First-principles data

1. gaseous Ga(CH2Ph)Cl2, name: (benzyl)dichlorogallium: binary-encounter-Bethe (BEB) theory on Hartree-Fock orbitals with an ωB97M-V threshold (remark: not checked against measurements) maximum total electron-impact ionization cross section 23.1 Å², energy of the electron-impact ionisation cross-section maximum 74 eV
2. monoclinic hafnium dioxide, C<sub>O</sub> defect, charge +4, at a 3-fold site of O, C1 symmetry, atom: the defect's C, with 2 O and 2 Hf as neighbours: r²SCAN highest local vibrational mode (LVM) frequency with only this atom allowed to move 1081 1/cm, ν̃_E (intermediate-stiffness axis, all other atoms fixed) 989 1/cm, Einstein wavenumber along the softest principal axis (all other atoms fixed) 519 1/cm
3. Cu (copper) in Fm-3m, No. 225, Al<sub>Cu</sub> defect, supercell with 108 lattice sites: r²SCAN Bader charge on Al 1.76 e, shortest Al-Cu interatomic distance 2.54 Å, off-centre shift of aluminum relative to its lattice site 0.00 Å, coordination number of Al 12, V<sub>rel</sub> 2.5 Å³, mean diagonal elastic dipole component (P<sub>11</sub> + P<sub>22</sub> + P<sub>33</sub>)/3 2.5 eV
4. otherwise H-covered InN(0001), reaction H2(g) + CH3* → H* + CH4(g) (exchange with a surface group; the molecule's H atom bonds to the surface group's C atom, and the rest of the molecule stays on the surface) at a surface In atom, H on three top atoms in four, a neighbouring In bears H, 1.30 nm² cell: r²SCAN+rVV10 net Bader charge of the reacting In atom at the saddle point 1.52 e, net Bader charge of the reacting C atom at the saddle point -0.43 e
5. single Ru adatom on Ru(0001) with 1.5% in-plane biaxial tension: transition-state theory on r²SCAN+rVV10 (remark: not checked against measurements) hop frequency per pathway in the easiest direction at 25 °C 4200 s⁻¹, hop frequency per pathway in the easiest direction at 100 °C 270000 s⁻¹, hop frequency per pathway in the easiest direction at 250 °C 3e+07 s⁻¹, hop frequency per pathway in the easiest direction at 400 °C 4.1e+08 s⁻¹
6. 4H-SiC(0001), with one H on each top Si atom, after adsorbing 2.0 O per nm², lateral cell area of 0.98 nm²: rev-vdW-DF2//r²SCAN+rVV10 (remark: a rebuilt layer, which a real surface needn't reach; on the hexagonally stacked one of this polytype's two terraces; r2SCAN+rVV10 missed its lab check on level shifts) vacuum level shift relative to the unmodified surface, referenced to the electrostatic potential deep in the slab -0.26 eV
7. bare (110) face of RuAl, C atom (bonded to 3 H and Ga) of intact adsorbed GaMe3, 1.00 nm⁻² coverage: r²SCAN ΔSCF on r²SCAN+rVV10 geometries (remark: not checked against measurements; at best metastable, as a reacted form is lower) chemical shift ΔE<sub>b</sub> of the C 1s core level, vacuum-referenced by adding the adsorbate-free surface's work function, relative to C bound to 3 H and Ga in an isolated Ga(CH3)3 molecule -1.62 eV, initial-state part of the C 1s shift (relative to C bonded to 3 H and Ga in gaseous GaMe3, after adding the adsorbate-free surface's work function) 0.51 eV, final-state (screening) part of the C 1s shift (relative to C bonded to 3 H and Ga in gaseous GaMe3, after adding the adsorbate-free surface's work function) -2.13 eV
8. sinoite (disilicon dinitride oxide), O<sub>N</sub>-N<sub>O</sub> complex, charge 0, atom: N with 2 Si at 1.59 to 1.63 Å, part of the defect: HSE06 ΔSCF on r²SCAN geometries (remark: such values missed their lab check) ΔBE(N 1s) vs. defect-free bulk -2.37 eV
9. wurtzite gallium(III) nitride in P6<sub>3</sub>mc, No. 186, V<sub>N</sub> defect, net magnetization 1 μB (q = +2), 0 μB (q = +1): DD-r²SCAN (remark: one charge is never the lowest (negative U); such barriers missed their lab check, and real ones can be far lower) height of the crossing point above the initial-state minimum in the configuration coordinate diagram, electron capture at q = +2 1.24 eV, Marcus barrier for electron capture in charge state +2 1.26 eV, classical hole capture barrier at charge +1 from the configuration coordinate diagram 0.01 eV, Marcus barrier for hole capture in charge state +1 0.01 eV
10. amorphous Al2O3, reaction Al-O + H2 → Al-H + H-O of one molecule with one Al-O bond, at one 1.83 Å bond picked as typical, with the attacked Al bonded to 5 O, and the leaving O to 3 Al at angles of 98° and 107° to the bond: r²SCAN on r²SCAN+rVV10 geometries (remark: barely checked against measurements; a learned potential made the glass; probably about 0.2 eV too low, to judge by coupled cluster on molecules; the search is unsure in glasses with a metal; includes the molecule's move from another atom, where it may react more easily) ΔE‡ relative to the molecule's lowest minimum beside the bond 1.46 eV
11. (100) surface of HfF<sub>4</sub>, reaction Hf(CH3)3* + F* + Al(CH3)3(g) → Hf(CH3)4* + AlF(CH3)2(g) at a top Hf atom (originally bonded to 6 F), lateral cell area of 1.52 nm²: ωB97M-V//r²SCAN+rVV10 (remark: not checked against measurements) reaction energy ΔE for taking up the ligand 0.87 eV
12. surface reaction Pt(CH<sub>3</sub>)(CO)_ads → Pt(CH<sub>3</sub>)_ads + CO_ads over Pt(111): harmonic transition-state theory on rev-vdW-DF2 (remark: this method missed its lab check on barriers) log10 k<sub>fwd</sub> (s⁻¹) at 200 °C 9.3, log10 k<sub>fwd</sub> (s⁻¹) at 300 °C 9.9, log10 k<sub>fwd</sub> (s⁻¹) at 400 °C 10.4, 300 °C reverse rate constant per site at unit coverages, log10(k/s⁻¹) 9.8